| Formula | Symmetry | System | Method | Remark | Magnetic moment [μB per atom] |
|---|---|---|---|---|---|
| Li2UN2 | #164 | (11-20)-oriented surface, 6.9 Å film | PBEsol+D4 | - | 0.40 |
| AgCo2NiF8 | #65 | - | HSEsol | not the ground state | 0.75 |
| Mg2Sc2Co | #139 | (001)-oriented surface, 10.0 Å film | LDA | - | 0.00 |
| Rb2VF2Br4 | #139 | (101)-oriented surface, 11.6 Å film | HSE06 | - | 0.11 |
| Fe2PtNi | #119 | - | vdW-DF2 | - | 1.64 |
| Ir4Co5 | #139 | - | r2SCAN | - | 1.12 |
| YMoO3 | #62 | (001)-oriented surface, 10.4 Å film | PBEsol | not the ground state; doubtful | 0.03 |
| half-Heusler MnIrSn | - | - | HSE06 | - | 1.40 |